Computed values

AgPd2Bi (P4/mmm)
functional: LDA
remark: doubtful
DOS within ~0.4 eV of E_F: 0.409 states/eV per atom

tetragonal V2In (I4/mmm, #139)
functional: PET-OMAD-S (machine-learned potential)
formation energy per atom: 0.05 eV/atom